## Cs₃YF₆ (space group R3̄c)
r²SCAN results
density: 3.97 g/cm³
energy above competing phases: 12 meV/atom
cohesive energy: 4.70 eV/atom

## BaReO₄Br (space group Pmn2₁)
r²SCAN results
density: 5.65 g/cm³
energy above competing phases: -23 meV/atom
cohesive energy: 5.48 eV/atom